Q: What does LAK give for an Au substitutional on Hg (Au_Hg) in HgPt₃ (space group No. 221) (1 of 8 replaced) (remark: doubtful: it includes the strain energy of another functional's geometry)?
A: The substitution energy E_sub is -0.35 eV.

Q: What does GGA-PBE give for a Cd substitutional on Al (Cd_Al) (site 1 of 2) in defect chalcopyrite Al₂ZnSe₄ (1 of 10 replaced)?
A: The substitution energy E_sub is 2.08 eV.

Q: What does rVV10 give for a Br substitutional on S (Br_S) in orthorhombic PdS₂ (1 of 16 replaced)?
A: The substitution energy E_sub is 0.75 eV.

Task: estimate the GGA-PBE result for Bi substituting for Te (site 1 of 3) in Cd4SeTe3 (space group P3m1) (1 in 12).
Answer: substitution energy E_sub 1.75 eV

Q: What does GGA-PBE give for Ge substituting for As (next to 1 Al, 1 As and 2 Ga) in GaAlAs2 (space group P2/m) (1 in 16) (remark: doubtful: it includes the strain energy of another functional's geometry)?
A: The substitution energy E_sub is 0.91 eV.

Q: What does SCAN give for Pb substituting for Al in NbRu2Al (space group Fm-3m) (1 in 8) (remark: doubtful: it includes the strain energy of another functional's geometry)?
A: The substitution energy E_sub is 3.75 eV.

Task: estimate the LDA result for a Bi substitutional on Sn (Bi_Sn) (next to 3 Si and 1 Sn) in Sn₂Ge₃Si₃ (space group No. 1) (1 of 8 replaced) (remark: doubtful: it includes the strain energy of another functional's geometry).
Answer: substitution energy E_sub 0.98 eV

Q: What does PET-OMat-S (machine-learned potential) give for Ga substituting for Al in V3Al (space group Pm-3n) (1 in 8)?
A: The substitution energy E_sub is -0.14 eV.

Task: estimate the PET-OMat-S (machine-learned potential) result for a Cu substitutional on Mg (Cu_Mg) (site 2 of 2) in Mg₂GeSiO₆ (space group No. 146) (1 of 8 replaced).
Answer: substitution energy E_sub 5.06 eV

Q: What does r²SCAN give for a Ga substitutional on Al (Ga_Al) in zincblende AlP (1 of 16 replaced) (remark: doubtful: it includes the strain energy of another functional's geometry)?
A: The substitution energy E_sub is 0.48 eV.

Q: What does r²SCAN give for Sn substituting for Al in InAlS3 (space group R-3) (1 in 6) (remark: doubtful: it includes the strain energy of another functional's geometry)?
A: The substitution energy E_sub is 2.78 eV.

Task: estimate the SCAN result for a Ca substitutional on K (Ca_K) in ZrK₂O₃ (space group No. 62) (1 of 8 replaced) (remark: doubtful: it includes the strain energy of another functional's geometry).
Answer: substitution energy E_sub -0.04 eV

Q: What does PBE+D3(BJ) give for a Ti substitutional on Bi (Ti_Bi) in tetragonal BiOI (space group No. 129) (1 of 8 replaced)?
A: The substitution energy E_sub is -2.01 eV.

Q: What does MACE-MPA-0 (machine-learned potential) give for substitutional Mn (Mn_Cu) in fcc Cu (1 of 27 replaced)?
A: The substitution energy E_sub is 0.30 eV.

Q: What does optB88-vdW give for Zn substituting for Pt in Pt (space group Fm-3m) (1 in 27) (remark: doubtful: it includes the strain energy of another functional's geometry)?
A: The substitution energy E_sub is -1.43 eV.

Q: What does LDA give for a Bi substitutional on Sn (Bi_Sn) in SnHfO₄ (space group No. 31) (1 of 4 replaced)?
A: The substitution energy E_sub is 2.87 eV.